First-principles data

According to r²SCAN, intermetallic Cu$_{5}$Zn$_{3}$ (P4/mmm) has a copper 3d occupation number per atom of 9.8, a DOS-weighted average of E − E$_{F}$ over occupied Cu 3d states of -3.26 eV, a zinc 3d occupation number per atom of 10 and a DOS-weighted average of E − E$_{F}$ over occupied Zn 3d states of -7.72 eV.
According to r²SCAN, intermetallic Sc$_{4}$PdIn$_{3}$ (P4/mmm) has a ρλ product along the least favorable axis of 25.6 ×10⁻¹⁶ Ω m².
According to r²SCAN+SOC, Mg3GeTe4 (I-42m) has a VB spin splitting of 11 meV, a linear-in-k valence-band spin-splitting parameter of 0.28 eV Å and a CB spin splitting of 0.00 meV.
At the r²SCAN level, the magnesium osmium fluoride MgOsF$_{6}$ (R$\bar{3}$) shows an effective density of states for holes at T = 300 K of 5e+20 cm^-3 and a separation of the valence-band edges of the two spin channels of 0.63 eV.